Simulation summary

| Compound | Space group | Theory | Volume per atom [Å^3/atom] |
|---|---|---|---|
| Cu2ZnSiS2Te2 | C2 | DFT (r2SCAN) | 21.9 |
| Sc6SbAs3Se2 | C2 | hybrid DFT (HSE06) | 21.1 |
| tetragonal TiIrRhAl | I-4m2, No. 119 | DFT (r2SCAN) | 14.1 |
| hexagonal SrHgSn | P63mc, No. 186 | PET-OMat-S (machine-learned potential) | 30.0 |